[DFT (r2SCAN)] Rb4Pb9 [P21/m]: mean Bader basin volume (Rb) = 34.6 Å³, mean Bader basin volume (Pb) = 45.9 Å³
[r²SCAN+rVV10] K4I3Cl [Cmmm]: mean Bader basin volume (K) = 22.7 Å³, mean Bader basin volume (I) = 60.7 Å³, mean Bader basin volume (Cl) = 44.6 Å³
[r²SCAN+rVV10] monoclinic C14H8F12FeP2 [C2/c, No. 15]: mean Bader basin volume (Fe) = 10.4 Å³, mean Bader basin volume (C) = 9.1 Å³, mean Bader basin volume (P) = 17.0 Å³, mean Bader basin volume (H) = 6.2 Å³, mean Bader basin volume (F) = 14.7 Å³
[DFT (r2SCAN)] orthorhombic BaZnTe2O7 [Ama2, No. 40]: mean Bader basin volume (Ba) = 24.1 Å³, mean Bader basin volume (Zn) = 9.9 Å³, mean Bader basin volume (Te) = 13.0 Å³, mean Bader basin volume (O) = 13.8 Å³
[DFT (r2SCAN)] Y5Cu2Al [I4/mcm]: mean Bader basin volume (Y) = 20.0 Å³, mean Bader basin volume (Cu) = 28.5 Å³, mean Bader basin volume (Al) = 41.3 Å³
[r²SCAN+rVV10] monoclinic Ba6Sb2PS [P21/c, No. 14]: mean Bader basin volume (Ba) = 34.1 Å³, mean Bader basin volume (Sb) = 64.2 Å³, mean Bader basin volume (P) = 42.0 Å³, mean Bader basin volume (S) = 36.9 Å³
[DFT (r2SCAN)] orthorhombic Ni6GeB2 [Immm, No. 71]: mean Bader basin volume (Ni) = 10.2 Å³, mean Bader basin volume (Ge) = 12.0 Å³, mean Bader basin volume (B) = 6.9 Å³
[DFT (r2SCAN)] monoclinic Gd2Ge2O7 [C2/m, No. 12]: mean Bader basin volume (Gd) = 15.5 Å³, mean Bader basin volume (Ge) = 7.6 Å³, mean Bader basin volume (O) = 16.2 Å³